DFT results

amorphous-phase InGaZnO4, O atom (bonded to 1 In, 1 Ga and 1 Zn; 3.20 Å from the defect) at interstitial H (charge -1; as H on metal; nearest metals Zn at 1.7 Å, In at 1.9 Å, Zn at 2.6 Å, Zn at 3.4 Å and Ga at 3.4 Å) / r²SCAN (remark: not checked against measurements; a learned potential made the glass; usually not the lowest form at this charge; without the cell's charged background, about 0.2 eV higher per unit of positive charge; with the core hole its sign may differ) / initial-state O 1s core-level binding energy shift relative to the O average in the defect-free film -0.01 eV / O 1s BE shift (initial state only, same atom, defective minus pristine) 0.17 eV